Computed values

Within r²SCAN, an O vacancy with added F near the interface of amorphous HfO2 on amorphous InGa3Zn2O8 (1.4 Å into the amorphous InGa3Zn2O8 from interface 1) (remark: one site in one model; includes a wider rearrangement of the stack; a lower structure may be missing; not checked against measurements) is found to have a F binding energy relative to interstitial F 5.4 Å into a-InGa3Zn2O8, positive if bound, EF at the VBM of a-InGa3Zn2O8 of -0.91 eV, an EB, positive when bound, relative to interstitial F 5.4 Å deep in amorphous InGa3Zn2O8, EF at the centre of the amorphous InGa3Zn2O8 gap of 0.53 eV and an E_bind (> 0 if bound) relative to interstitial F 5.4 Å into amorphous InGa3Zn2O8, EF at CBM (a-InGa3Zn2O8) of 0.53 eV.